Simulation summary

Compound, Space group, measured, Theory, Result
VLiCl3, "C2/m, no. 12", -, r2SCAN+U shifted to the HSE06 gap, long-wavelength refractive index 1.75; ε_inf 3.05; n at 589 nm 1.77; Δn (long-wavelength limit) 0.028; double refraction for 589 nm light 0.030; V-number 44
Bi2Ru3Zr2, "R3m, no. 160", -, r2SCAN shifted to the HSE06 gap, long-wavelength refractive index 5.04; ε_inf 25.4; n at 589 nm 4.18; Δn (long-wavelength limit) 0.110; double refraction for 589 nm light 0.321; direct absorption onset at α = 1 μm⁻¹ 0.73 eV
Mn2HgRb3Br9, "P-3m1, no. 164", -, r2SCAN+U+rVV10 shifted to the HSE06 gap, long-wavelength refractive index 1.97; ε_inf 3.87; n at 589 nm 2.12; Δn (long-wavelength limit) 0.013; double refraction for 589 nm light 0.075; direct absorption onset at α = 1 μm⁻¹ 2.24 eV
Rb2Mg(SeO4)2·6H2O, P21/c, "size of the birefringence = 0.0124 (monoclinic Tutton's salt, single crystal, at 589 nm)", r2SCAN shifted to the HSE06 gap, long-wavelength refractive index 1.53; ε_inf 2.35; n at 589 nm 1.54; Δn (long-wavelength limit) 0.010; double refraction for 589 nm light 0.010; V-number 64
AuRbCsSb, "P21/m, no. 11", -, r2SCAN+rVV10 shifted to the HSE06 gap, long-wavelength refractive index 2.66; ε_inf 7.09; n at 589 nm 3.43; Δn (long-wavelength limit) 0.483; double refraction for 589 nm light 1.233; direct absorption onset at α = 1 μm⁻¹ 1.61 eV
lanthanum indate (LaInO3), "P21/m, no. 11", -, r2SCAN shifted to the HSE06 gap, long-wavelength refractive index 1.94; ε_inf 3.76; n at 589 nm 1.98; Δn (long-wavelength limit) 0.089; double refraction for 589 nm light 0.095; V-number 31
MoInO4, "P-3m1, no. 164", -, r2SCAN+U shifted to the HSE06 gap, long-wavelength refractive index 1.97; ε_inf 3.87; n at 589 nm 2.03; Δn (long-wavelength limit) 0.024; double refraction for 589 nm light 0.017; V-number 21
MnCdPbCl6, "P-31c, no. 163", -, r2SCAN+U+rVV10 shifted to the HSE06 gap, long-wavelength refractive index 1.93; ε_inf 3.71; n at 589 nm 1.98; Δn (long-wavelength limit) 0.010; double refraction for 589 nm light 0.010; V-number 25
LiMnC2O6, "P-1, no. 2", -, r2SCAN+U shifted to the HSE06 gap, long-wavelength refractive index 1.87; ε_inf 3.49; n at 589 nm 1.93; Δn (long-wavelength limit) 0.417; double refraction for 589 nm light 0.489; V-number 15
SrZnC2N4, "Cmcm, no. 63", -, r2SCAN shifted to the HSE06 gap, long-wavelength refractive index 1.86; ε_inf 3.47; n at 589 nm 1.90; Δn (long-wavelength limit) 0.594; double refraction for 589 nm light 0.642; V-number 33
Bi2Tl2CsCl9, "P-3m1, no. 164", -, r2SCAN+rVV10 shifted to the HSE06 gap, long-wavelength refractive index 2.03; ε_inf 4.11; n at 589 nm 2.11; Δn (long-wavelength limit) 0.035; double refraction for 589 nm light 0.038; V-number 16
K4P2S6, "P21/c, no. 14", -, r2SCAN+rVV10 shifted to the HSE06 gap, long-wavelength refractive index 1.97; ε_inf 3.87; n at 589 nm 2.03; Δn (long-wavelength limit) 0.068; double refraction for 589 nm light 0.073; V-number 21
UHgTl2Br8, "P2/m, no. 10", -, r2SCAN+U shifted to the HSE06 gap, long-wavelength refractive index 1.90; ε_inf 3.61; n at 589 nm 1.96; Δn (long-wavelength limit) 0.112; double refraction for 589 nm light 0.126; V-number 19
InBiPbCl6, "P-31c, no. 163", -, r2SCAN+rVV10 shifted to the HSE06 gap, long-wavelength refractive index 2.05; ε_inf 4.21; n at 589 nm 2.16; Δn (long-wavelength limit) 0.028; double refraction for 589 nm light 0.021; V-number 12
BiO2, C2/c, -, r2SCAN shifted to the HSE06 gap, long-wavelength refractive index 2.41; ε_inf 5.82; n at 589 nm 2.61; Δn (long-wavelength limit) 0.118; double refraction for 589 nm light 0.156; direct absorption onset at α = 1 μm⁻¹ 2.52 eV
MnCoMg14O16, "P4/mmm, no. 123", -, r2SCAN+U shifted to the HSE06 gap, long-wavelength refractive index 1.73; ε_inf 2.98; n at 589 nm 1.74; Δn (long-wavelength limit) 0.012; double refraction for 589 nm light 0.013; V-number 59